Calculated properties

| compound | space group | case | theory | d_min(H–Hf) at the defect (96-atom host supercell, 1 k-point) [angstrom] | mean bond length d_O–Hf from the defect O to its 3 nearest Hf atoms (96-atom host supercell, 1×1×1 k-mesh) [angstrom] | net integrated spin magnetization [μ_B] |
|---|---|---|---|---|---|---|
| HfO2 | Pca21 | interstitial H next to interstitial O, charge -3, C1 symmetry | r²SCAN | 1.913 | 2.065 | 0 |